First-principles data

Q: What does ωB97X-D3(BJ) give for gaseous GaH(OMe)⁻ (singlet, anion of: hydrido(methoxo)gallium)?
A: The Ga-H distance (center to ligand) is 1.743 Å, the Ga-O distance is 1.905 Å and the H-Ga-O angle is 95 degrees.

Task: estimate the HISS result for a Ga vacancy near the interface of Al2O3 on GaN(0001) (0.8 Å into the GaN from interface 1 (Ga-face (0001) GaN against Al2O3), site bonded to 3 N + 1 O) (remark: one site in one model; the defect moves or rebonds away from this site; includes a wider rearrangement of the stack; not converged with the cell's size; a broken-symmetry spin state; the same calculation in HSE06 missed its lab check).
Answer: effective correlation energy U (charge +1) -0.09 eV and effective correlation energy U (charge 0) -0.43 eV

Task: estimate the HSE06 ΔSCF on r²SCAN+rVV10 geometries result for a surface Zr atom (bonded to 7 O, and to O of the adsorbate; 1.9 Å below the adsorbate-free surface's top heavy atom) beside reacted H2O2 (split into HO2 (on Zr) and H (on O)) on hydroxylated (-111) face of monoclinic-phase ZrO2 bearing 4.5 bridging OH groups per square nanometer (coverage 0.75 × 10¹⁴ cm⁻²) (remark: its lab check passed, but had no case like this; other products may be lower; less sure for a transition metal in a compound).
Answer: core-level Zr 3d5/2 binding-energy shift (relative to the substrate's own line) 0.24 eV

Task: estimate the rev-vdW-DF2 result for the surface reaction Ti(NH)Cl4_ads → Ti(NH)Cl3_ads + Cl_ads on TiN(100), N/Ti termination (remark: this method missed its lab check).
Answer: activation barrier from the adsorbed reactant 0.50 eV

Task: estimate the rev-vdW-DF2 result for the CH3C(O)CHCHCHCH + O → CH3C(O)CHCCHCH + OH reaction with all species adsorbed on Ir(111).
Answer: C-H distance in the transition state (breaking bond) 1.33 Å, H-O distance in the transition state (forming bond) 1.28 Å, magnitude of the transition state's imaginary frequency (rigid slab) 1278 cm-1, net Bader charge on the adsorbate in the transition state -1.07 e and zero-point correction to the forward barrier -0.15 eV

Task: estimate the harmonic transition-state theory on rev-vdW-DF2 result for the surface reaction CH3CNHCH3_ads → CH3CNHCH2_ads + H_ads on NiSi(111), Ni/Si termination (remark: this method missed its lab check on barriers).
Answer: log10 of the forward rate constant in s⁻¹ (200 °C) -2.6, log10 of the forward rate constant in s⁻¹ (300 °C) 0.1, log10 of the forward rate constant in s⁻¹ (400 °C) 2.0 and log10 of the backward rate constant in s⁻¹ (300 °C, per site at unit coverages) -0.9

Q: What does DFT-LDA give for polar orthorhombic (Pca21) HfO2 with Si on 6.25% of the cation sites ((111) film at +2% biaxial strain, one quasi-random Hf30Si2O64 cell, uniform polarization reversal with the polar and spacer layers swapping roles) (remark: the same calculation in r2SCAN+rVV10 missed its lab check; the polar phase is strongly distorted; another path to the same state is lower; real films switch at far lower fields)?
A: The intrinsic coercive field from the path's steepest slope (forward) is 11.4 MV/cm and the intrinsic coercive field from the path's steepest slope (backward) is 16.3 MV/cm.

Q: What does ωB97M-V/SMD//B3LYP-D4 with no outer waters give for the aqueous conversion of [Fe(C3H2O4)2(H2O)2]⁻ (octahedral, sextet, ligand bound by 4 carboxyl O) to [Fe(C3H2O4)2(H2O)3]⁻ (octahedral, sextet, ligand bound by 3 carboxyl O) (balanced by liquid water; ligand, in any protonation state: malonate) (remark: not checked against measurements)?
A: The standard Gibbs energy change at 25 °C is 37.0 kJ/mol.

Q: What does r2SCAN meta-GGA give for an O atom (bonded to 2 In and 2 Zn; 2.70 Å from the defect) at an O vacancy holding one H (charge -1; as H on metal; the missing O was bonded to 2 In, 1 Ga and 1 Zn; nearest metals Zn at 1.9 Å, Ga at 2.0 Å, In at 2.6 Å, In at 2.8 Å and Ga at 3.2 Å) in InGaZnO4 (amorphous, low density, 5.53 g/cm³) (remark: such values missed their lab check; a learned potential made the glass; metals trap two of the electrons, and in HSE06 such forms are almost never as stable as charge +1)?
A: The quadrupole coupling C_Q of ¹⁷O is -2.48 MHz and the field-gradient asymmetry η is 0.24.

Task: estimate the r2SCAN meta-GGA result for wurtzite AlN with 12.5% Zn and 12.5% Si on the cation sublattice (zero pressure, one Al36Zn6Si6N48 SQS, single-domain state) (remark: the same calculation in r2SCAN+rVV10 missed its lab check).
Answer: piezoelectric constant d33 4.2 pm/V, piezoelectric constant d31 -1.9 pm/V, piezoelectric constant d15 -2.7 pm/V and piezoelectric constant d33,f of a clamped film (along c) 3.20 pm/V

Task: estimate the r2SCAN meta-GGA result for the antiphase boundary with (112) as its boundary plane in AlFe (space group #221) (1/2[11-1] translation across the fault plane) (remark: this method missed its lab check).
Answer: fault energy 412 mJ/m²

Q: What does DFT (PBEsol) give for a foreign Ru atom on the (100) crystal face of Cu (space group #225) (stepped (9 -1 1) surface without reconstruction, 11.4 Å terraces, step edges parallel to [011] and decorated with Ru adatoms 7.6 Å apart)?
A: The height above the unrelaxed step edge is -0.12 Å, the offset from the unrelaxed step edge towards the lower terrace is 2.45 Å and the shortest Ru-Cu distance is 2.43 Å.

Q: What does PBE0-D3(BJ) on r²SCAN+rVV10 geometries give for the reaction Ti-O + HF → Ti-F + H-O of one molecule with one Ti-O bond in amorphous TiO2 (mean over 3 typical bonds) (remark: the same calculation in r2SCAN+rVV10 missed its lab check on reaction energies; a learned potential made the glass; the search is unsure in glasses with a metal; many such bonds gave no path; at some sites the attacked bond doesn't fully break)?
A: The reaction energy (from the free gas and the empty glass, negative if favourable) is 0.10 eV.

Q: What does B2GP-PLYP-D3(BJ)//ωB97X-D3(BJ) give for dissociative electron capture by gaseous SnF2Cl2 to give SnFCl2 + F⁻ (remark: not checked against measurements)?
A: The thermochemical threshold energy at 0 K is 1.19 eV.

Q: What does ωB97M-V//ωB97X-D3(BJ) give for the gas-phase dissociation AlCl2(dmp)⁻ → AlCl(dmp)⁻ + Cl (dmp: 3-dimethylaminopropyl) (remark: not checked against measurements; the ion is at best metastable; a dipole-bound anion wouldn't show in this basis)?
A: The dissociation energy at 0 K is 4.01 eV.

Task: estimate the HSE06 hybrid DFT result for N on O's site next to a vacancy of O in β-Ga2O3 (space group C2/m) (charge +2, spin 1/2, on the O site with 4 Ga at a mean 2.01 Å and the O site with 3 Ga at a mean 1.87 Å, about C1 symmetry, nucleus: Ga with 3 O at 1.83 to 1.87 Å and 1 N at 1.90 Å, 1.9 Å from the atom with the most spin) (remark: the isotropic part lacks core polarization).
Answer: principal ⁶⁹Ga hyperfine value (smallest in size) -112 MHz, principal ⁶⁹Ga hyperfine value (middle in size) -119 MHz and principal ⁶⁹Ga hyperfine value (largest in size) -122 MHz